DFT results

PBEsol on HSE06 geometries run on diamond cubic Si, Cd interstitial (Cd_i), q = +1, S = 1/2, approximately T_d symmetry (remark: this charge is never the stable one; probably depends on the cell's size) finished: net unpaired spin on all cadmium atoms combined = 0.12 electrons, net unpaired spin on all silicon atoms combined = 0.88 electrons